formula, space group, system, method, DOS near E_F (about ±0.4 eV) [states/eV per atom]
La4Ni3Sb8, #42, "Cd_{Sb} (site 3 of 3), 1 of 16 replaced", optB88-vdW, 0.570
Y2NiGa, #123, -, DFT-PBEsol, 0.636